Relaxed structures from a DFT study of the gas-phase protolysis MoBr4 + (CH3)3CNH2 → Mo((CH3)3CNH)Br3 + HBr

They can include metastable forms and fragments. Learned potentials proposed many of the starting structures.

A free molecule (3 Br, 4 C, 10 H, 1 Mo and 1 N atoms, triplet), relaxed in ωB97X-D3(BJ):
19
pbc="F F F"
Mo 1.745 1.586 -0.222
Br 0.678 3.413 -1.373
Br 3.618 0.38 -1.137
Br 2.755 2.713 1.636
C -0.1 -0.432 -1.373
H -0.152 0.576 -1.827
H 0.893 -0.869 -1.56
H -0.841 -1.046 -1.905
C -0.416 -0.385 0.127
C -0.249 -1.773 0.753
H -0.45 -1.74 1.836
H -0.954 -2.488 0.299
H 0.776 -2.145 0.601
C -1.826 0.167 0.363
H -2.036 0.25 1.442
H -1.927 1.167 -0.086
H -2.582 -0.499 -0.081
N 0.557 0.532 0.748
H 0.512 0.592 1.76

A free molecule (3 Br, 4 C, 10 H, 1 Mo and 1 N atoms, singlet), relaxed in ωB97X-D3(BJ):
19
pbc="F F F"
Mo 0.637 -2.22 -0.64
Br -0.624 -3.528 -2.194
Br 2.689 -1.794 -1.815
Br 0.512 -3.492 1.394
C 0.981 0.262 1.048
H 1.255 1.183 1.583
H 0.745 -0.507 1.799
H 1.875 -0.047 0.476
C -0.212 0.517 0.121
C -1.462 0.859 0.938
H -2.329 1.019 0.277
H -1.303 1.781 1.518
H -1.703 0.042 1.635
C 0.115 1.628 -0.884
H 0.304 2.579 -0.362
H -0.723 1.782 -1.582
H 1.009 1.364 -1.47
N -0.467 -0.726 -0.63
H -1.301 -0.701 -1.211

The reactants' complex (4 Br, 4 C, 11 H, 1 Mo and 1 N atoms, triplet), relaxed in ωB97X-D3(BJ):
21
pbc="F F F"
Mo -0.124 -1.381 -2.307
Br -1.359 -2.92 -0.946
Br -1.364 0.205 -3.608
Br 2.219 -1.02 -2.034
Br 0.155 -2.942 -4.138
C 1.175 1.418 0.442
H 0.789 2.349 -0.006
H 1.938 0.999 -0.225
H 1.655 1.681 1.397
C 0.042 0.422 0.692
C -1.014 1.057 1.608
H -1.846 0.358 1.794
H -0.571 1.318 2.581
H -1.424 1.978 1.163
C 0.564 -0.871 1.316
H -0.253 -1.583 1.5
H 1.045 -0.643 2.279
H 1.307 -1.356 0.668
N -0.621 0.123 -0.629
H -0.749 1.006 -1.118
H -1.566 -0.199 -0.427
